* MgSn$_5$Te$_6$ [C2/m, No. 12]: rVV10 (remark: doubtful: it includes the strain energy of another functional's geometry) formation energy -0.37 eV per atom
* double perovskite MgLa$_2$IrO$_6$: DFT (PBEsol) volume 12.2 Å³ per atom
* BaFe$_2$Al$_9$ [P6/mmm, No. 191], neutral aluminum antisite on the iron site, 24-atom cell, μ$_i$ = μ$_i$(pure element): HSE06 hybrid DFT (remark: doubtful: it includes the strain energy of another functional's geometry) formation energy 0.66 eV
* ordered Cd$_{0.6}$Hg$_{0.4}$Se$_{0.2}$Te$_{0.8}$(1 0 0) surface [Imm2, No. 44], 6.8 Å slab: DFT (PBEsol) ionization potential 5.09 eV